DFT results

compound  case  method  remark  principal ¹⁹F hyperfine value (smallest in size) [MHz]  principal ¹⁹F hyperfine value (middle in size) [MHz]  principal ¹⁹F hyperfine value (largest in size) [MHz]  core-polarization part of the isotropic ¹⁹F hyperfine coupling [MHz]
α-quartz silicon dioxide  F_O-Al_Si pair, charge -1, spin 1/2, about C1 symmetry, nucleus: F with 1 Al at 1.76 Å, part of the defect, 2.08 Å from the atom with the most spin  HSE  this charge is never the stable one; in a test radical the isotropic part was over 25% off the all-electron value  750  755  1391  -132